Calculations on gaseous MePO3H2 (name: methylphosphonic acid) with G0W0@ωB97X-D3(BJ)//ωB97X-D3(BJ) (remark: not checked against measurements) yield an E_B of occupied level 11 (numbered from the HOMO, degenerate levels grouped) of 20.9 eV, an E_B of occupied level 12 (numbered from the HOMO, degenerate levels grouped) of 24.3 eV, an E_B of occupied level 13 (numbered from the HOMO, degenerate levels grouped) of 30.1 eV, an E_B of occupied level 14 (numbered from the HOMO, degenerate levels grouped) of 32.5 eV and an E_B of occupied level 15 (numbered from the HOMO, degenerate levels grouped) of 33.7 eV.